Simulation summary

VNi7 (Fm-3m) was studied in GGA-PBEsol, where its lattice parameter a equals 6.966 Å, its ρ_calc equals 9.076 g cm⁻³, its average nearest-neighbor distance equals 2.463 Å, its min. Ni–1NN distance equals 2.463 Å and its maximum distance from Ni to its first-shell neighbors equals 2.463 Å. Mg3Cd2ZnTe6 (P-4m2) (+1% uniaxial strain along [001]) was studied in HSE, where its lattice parameter a equals 4.532 Å, its unit cell dimension c equals 19.55 Å, its ρ_calc equals 4.667 g cm⁻³, its average nearest-neighbor distance equals 2.776 Å, its min. Zn–1NN distance equals 2.703 Å and its maximum distance from Zn to its first-shell neighbors equals 2.703 Å. LiCuAg3Zn4 (Imm2) was studied in r²SCAN, where its lattice parameter a equals 3.957 Å, its b-axis length equals 8.125 Å, its unit cell dimension c equals 8.217 Å, its ρ_calc equals 8.242 g cm⁻³, its average nearest-neighbor distance equals 2.619 Å and its min. Li–1NN distance equals 2.593 Å. Within HSE, GeTiO3 (P4mm) is found to have a lattice parameter a of 3.721 Å, a unit cell dimension c of 4.623 Å, a ρ_calc of 4.370 g cm⁻³, an average nearest-neighbor distance of 1.896 Å, a min. Ti–1NN distance of 1.677 Å and a maximum distance from Ti to its first-shell neighbors of 1.677 Å. Within r²SCAN, NiCr2SnO6 (R3) (biaxial ε∥ = +0.75%, (11-20) plane) is found to have a lattice parameter a of 5.134 Å, a unit cell dimension c of 13.86 Å, a ρ_calc of 5.985 g cm⁻³, an average nearest-neighbor distance of 1.990 Å, a min. Sn–1NN distance of 2.028 Å and a maximum distance from Sn to its first-shell neighbors of 2.143 Å. Sn5Ge4Si (Cm) was studied in r²SCAN, where its lattice parameter a equals 14.24 Å, its b-axis length equals 4.318 Å, its unit cell dimension c equals 10.56 Å, its ρ_calc equals 5.340 g cm⁻³, its average nearest-neighbor distance equals 2.557 Å and its conventional unit cell angle β equals 119.1 deg. Sc6O (P-31m) (biaxial ε∥ = -1.2%, (0001) plane) was studied in r²SCAN, where its lattice parameter a equals 5.643 Å, its unit cell dimension c equals 5.261 Å, its ρ_calc equals 3.270 g cm⁻³, its average nearest-neighbor distance equals 2.240 Å, its min. O–1NN distance equals 2.240 Å and its maximum distance from O to its first-shell neighbors equals 2.240 Å. Within r²SCAN, Pb2Sn2MgS5 (R3m) (pressure: 8 GPa) is found to have a lattice parameter a of 3.908 Å, a unit cell dimension c of 49.05 Å, a ρ_calc of 6.423 g cm⁻³, an average nearest-neighbor distance of 2.747 Å, a min. S–1NN distance of 2.598 Å and a maximum distance from S to its first-shell neighbors of 2.901 Å. Within GGA-PBEsol, Mn8Co10NiPd (I4/mmm) (+1.2% biaxial strain in the (001) plane) is found to have a lattice parameter a of 4.000 Å, a unit cell dimension c of 28.16 Å, a ρ_calc of 8.801 g cm⁻³, an average nearest-neighbor distance of 2.423 Å, a min. Ni–1NN distance of 2.536 Å and a maximum distance from Ni to its first-shell neighbors of 2.850 Å. BaVAs2O8 (C2/m) (at 10 GPa) was studied in r²SCAN, where its lattice parameter a equals 7.667 Å, its b-axis length equals 5.376 Å, its unit cell dimension c equals 7.364 Å, its ρ_calc equals 5.160 g cm⁻³, its average nearest-neighbor distance equals 1.779 Å and its min. O–1NN distance equals 1.659 Å. Within r²SCAN, Ir3Co4Rh (P4mm) (pressure: 3 GPa) is found to have a lattice parameter a of 2.702 Å, a unit cell dimension c of 13.70 Å, a ρ_calc of 15.19 g cm⁻³, an average nearest-neighbor distance of 2.530 Å, a min. Ir–1NN distance of 2.584 Å and a maximum distance from Ir to its first-shell neighbors of 2.702 Å. Within r²SCAN, In2Ga3P4Sb (Cm) (ε_[010] = -1.2%, uniaxial) is found to have a lattice parameter a of 13.41 Å, a b-axis length of 4.027 Å, a unit cell dimension c of 10.00 Å, a ρ_calc of 4.794 g cm⁻³, an average nearest-neighbor distance of 2.424 Å and a min. P–1NN distance of 2.366 Å.